mBEEF run on (112̄0)-oriented Zn₂AuY₃ surface [P3̄m1], t_film = 10.0 Å (remark: doubtful: it includes the strain energy of another functional's geometry) finished: surface energy σ = 1.05 J/m²
HISS run on (010)-oriented Ca₅SrSe₆ surface [C2/m], t_film = 18.9 Å (remark: doubtful: it includes the strain energy of another functional's geometry) finished: surface energy σ = 0.90 J/m²
DFT-PBEsol run on (010)-oriented Ag₂AuPt surface [C2/m], t_film = 7.1 Å finished: surface energy σ = 1.44 J/m²
PET-OMAD-S (machine-learned potential) run on (112̄0)-oriented In₃Sc₂N₅ surface [R3m], t_film = 3.5 Å finished: surface energy σ = 1.32 J/m²
SevenNet-l3i5 (machine-learned potential) run on (100)-oriented UAsS surface [P4/nmm], t_film = 3.8 Å finished: surface energy σ = 0.83 J/m²
DFT-PBEsol run on (112̄0)-oriented CuNiSb₂ surface [P3̄m1], t_film = 14.2 Å finished: surface energy σ = 0.97 J/m²
r2SCAN+D3(BJ) run on (110)-oriented AlPdZr₂ surface [P4/mmm], t_film = 6.4 Å finished: surface energy σ = 1.93 J/m²
DFT-PBEsol run on (100)-oriented cobalt phosphoselenide surface [Pca2₁], t_film = 11.0 Å finished: surface energy σ = 1.29 J/m²
MACE-MPA-0 (machine-learned potential) run on (100)-oriented Zn₂CdMg₂Se₅ surface [Imm2], t_film = 6.2 Å finished: surface energy σ = 0.37 J/m²
HISS+SOC run on (112̄0)-oriented LuKO₂ surface [P6₃/mmc], t_film = 8.4 Å (remark: doubtful: it includes the strain energy of another functional's geometry) finished: surface energy σ = 1.21 J/m²
DFT-r2SCAN run on (101̄1)-oriented Co₆TaSi₆ surface [P6/mmm], t_film = 3.6 Å finished: surface energy σ = 2.16 J/m²
DFT-PBEsol run on Hf2PdSi2 [Immm], (100) surface, 5.7 Å film finished: surface energy σ = 2.37 J/m²
DFT-r2SCAN run on (110)-oriented ZnMgSr₂ surface [Fm3̄m], t_film = 8.4 Å finished: surface energy σ = 0.54 J/m²
DFT (LDA) run on (101)-oriented GaZn₄Ba₅ surface [P4/mmm], t_film = 11.7 Å (remark: doubtful: it includes the strain energy of another functional's geometry) finished: surface energy σ = 0.94 J/m²
PET-OMat-S (machine-learned potential) run on (010)-oriented Ru₂GdB₂ surface [Fddd], t_film = 6.7 Å finished: surface energy σ = 2.34 J/m²
DFT (LDA) run on (001)-oriented Ga₂CoZr surface [Cmcm], t_film = 9.5 Å (remark: doubtful: it includes the strain energy of another functional's geometry) finished: surface energy σ = 2.20 J/m²
EAM (force field) run on (112̄0)-oriented CuAg₃Co₃ surface [R3m], t_film = 5.3 Å finished: surface energy σ = 1.38 J/m²
DFT-r2SCAN run on (100)-oriented PtCoFe₂ surface [I4̄m2], t_film = 5.4 Å finished: surface energy σ = 2.32 J/m²
HISS run on (112̄0)-oriented Au₃Sr surface [R3̄m], t_film = 11.7 Å (remark: doubtful: it includes the strain energy of another functional's geometry) finished: surface energy σ = 0.77 J/m²
DFT-HSE06 run on (001)-oriented TiNiSi-type SnPdLa surface, t_film = 15.8 Å (remark: doubtful: it includes the strain energy of another functional's geometry) finished: surface energy σ = 1.24 J/m²
r2SCAN+rVV10 run on (110)-oriented Mn₄WNb₅ surface [P4/mmm], t_film = 6.5 Å (remark: doubtful: it includes the strain energy of another functional's geometry) finished: surface energy σ = 2.55 J/m²
PET-OMat-S (machine-learned potential) run on (001)-oriented Al₂NiTb surface [Cmcm], t_film = 6.8 Å finished: surface energy σ = 1.58 J/m²
DFT-PBEsol run on (010)-oriented PdIrSi₂ surface [P2₁/m], t_film = 10.5 Å finished: surface energy σ = 2.07 J/m²
PET-OMat-S (machine-learned potential) run on Y3IrAg2 [P-3m1], (10-10) surface, 12.8 Å film finished: surface energy σ = 0.92 J/m²